| Compound | Space group | Case | Functional | Remark | Result |
|---|---|---|---|---|---|
| Pd2Si | P-62m | free-standing 1.12 nm thick (10-10) film, 14 atomic layers, both faces Pd-terminated and cut 0.34 Å above the next Si layer, 300 K, current along [1-210] | PBEsol on rescaled r2SCAN geometries | not checked against measurements | ballistic conductance per unit width at E − EF = -0.2 eV 5.31 G₀/nm; ballistic conductance per unit width at E − EF = -0.1 eV 4.02 G₀/nm; ballistic conductance per unit width at E − EF = +0.1 eV 5.37 G₀/nm; ballistic conductance per unit width at E − EF = +0.2 eV 5.32 G₀/nm |
| fluorinated (10-10) facet of wurtzite-phase ZnO carrying 11.9 F per square nanometre | - | ligand transfer F* + SiCl4 → Cl* + SiFCl3, which hands Cl to a top Zn atom (originally bonded to 4 F and 1 O), surface unit cell of 1.34 nm² | HSE06-D3(BJ)//r2SCAN+rVV10 | not checked against measurements; the surface is metastable, as it has a lower form | pre-reaction adsorption energy, negative for a bound state -0.56 eV; ΔEr from isolated reactants to desorbed products -1.08 eV; reaction energy with products still adsorbed, relative to the separated reactants -1.55 eV; desorption energy (E_des) of the gas-phase product 0.47 eV |
| elementary step CH3C(C)CHC(C)C* + * → CH3C(C)CHCC* + C* on Ru(0001) | - | - | rev-vdW-DF2 | - | C–C distance at the transition state (breaking bond) 2.30 Å; imaginary frequency of the transition state (magnitude, rigid slab) 222 1/cm; q_ads(TS), net Bader charge -1.52 e; E_ZPE(TS) − E_ZPE(IS) -0.08 eV |
| pristine (-111) facet of m-HfO2 | - | surface Hf atom (bonded to 6 O, and to O of the adsorbate; 1.3 Å below the adsorbate-free surface's top heavy atom; one of 2 alike) beside reacted HCOOH (split into CHO2 (on Hf) and H (on O)), surface coverage 0.76 nm⁻² | r2SCAN ΔSCF on r2SCAN+rVV10 geometries | its lab check passed, but had no case like this; its calibration, in a metal, may not carry over; other products may be lower; less sure for a transition metal in a compound | Hf 4f7/2 BE (vs. E_vac of the adsorbate-free surface, one-point calibration to experiment) 21.67 eV |
| diamond-cubic Ge | #227 | Cd_Ge center, at the measured lattice, charge -2, atom: Ge with 3 Ge at 2.42 to 2.43 Å and 1 Cd at 2.51 Å, 2.5 Å from the defect | r2SCAN ΔSCF | such values missed their lab check; one k-point can split like atoms by about 0.3 eV | ΔBE(Ge 2p) vs. defect-free bulk -1.02 eV; initial-state contribution to the Ge 2p core-level shift relative to the perfect crystal -1.00 eV; final-state contribution to the Ge 2p core-level shift relative to the perfect crystal -0.02 eV |
| a-InGaZnO4 at a low density of 5.53 g/cm³ | - | O atom (bonded to 1 In, 1 Ga and 1 Zn; to 2 In, 1 Ga and 1 Zn without the defect; 2.75 Å from the defect) at an O vacancy (charge +2; the missing O was bonded to 2 In and 1 Ga; nearest metals In at 2.1 Å, In at 2.5 Å, Ga at 2.6 Å, Ga at 3.2 Å and Zn at 3.6 Å) | HSE06 on r2SCAN geometries | such values missed their lab check; a learned potential made the glass; includes a lasting rearrangement of the glass | electric quadrupole coupling constant C_Q of the O-17 nucleus 4.97 MHz |
| amorphous In-Ga-Zn oxide (In:Ga:Zn = 10:1:1) | - | O atom (neighbours In at 2.04 Å (which has 5 O), In at 2.08 Å (6 O), In at 2.09 Å (5 O)), defect-free, quenched sample 4, 1 eV broadening, energy scale calibrated to ZnO's measured peak | r2SCAN with a full core hole | such values missed their lab check; a learned potential made the glass | X-ray absorption onset E_onset at the O K edge (0.25 Mb criterion) 531.39 eV; spectral centroid Ec of the oxygen K-edge absorption in the range 528 to 548 eV 538.75 eV; O K-edge XAS peak position (1st of 5 peaks) 533.1 eV; absorption peak position E_peak at the O K edge (peak 2 of 5) 535.2 eV; photon energy at the 3rd of 5 O K-edge absorption maxima 538.4 eV; O K-edge XAS peak position (4th of 5 peaks) 540.8 eV |
| CoCp2 adsorbed on bare RuAl(110) | - | coverage 1.00 per nm², intact | r2SCAN+rVV10 | partly dissociated, with a bond stretched by over 18%; at best metastable, as a reacted form is lower in r2SCAN+rVV10 | adsorbate net charge from Bader analysis -1.13 e; ΔWF on adsorption -1.22 eV; adsorbate magnetic moment, Hirshfeld spin analysis, magnitude 0.01 Bohr magnetons |